First-principles data

At the r2SCAN+rVV10 level, platinum rhodium oxide (Pt2RhO6) (space group C2/m) shows a hole effective mass at 15° from [101] of 0.98 m0, an effective mass of holes in the b direction of 1.8 m0 and a hole effective mass at 26° from [10−1] of 7.5 m0.